First-principles data

| Formula | System | Theory | Remark | ⁷¹Ga QCC (C_Q) [MHz] | Electric field gradient asymmetry parameter |
|---|---|---|---|---|---|
| am-InGaZnO4 | Ga atom (with a share of the trapped electrons; neighbours O at 1.84, 1.97 and 2.02 Å; nearest metal Zn at 2.58 Å; 1.48 Å from the defect) at an O vacancy holding one H (charge -1; as H on metal; the missing O was bonded to 1 In and 2 Ga; nearest metals Ga at 1.5 Å, Zn at 1.6 Å, Zn at 2.3 Å, Ga at 2.5 Å and Ga at 3.0 Å) | LAK on r2SCAN geometries | such values missed their lab check; a learned potential made the glass; metals trap two of the electrons, and in HSE06 such forms are almost never as stable as charge +1 | -30.9 | 0.53 |